Calculated properties

compound, space group, system, theory, remark, spin density integrated over the atom's Voronoi cell [electrons]
monoclinic HfO2, P21/c, "Ba on Hf's site next to C on O's site, charge +1, spin 1/2, on the O site with 3 Hf at a mean 2.08 Å, about C1 symmetry, nucleus: Hf with 7 O at 2.03 to 2.24 Å and 1 C at 2.46 Å, 2.46 Å from the atom with the most spin", PBEsol on HSE06 geometries, this charge is never the stable one, 0.056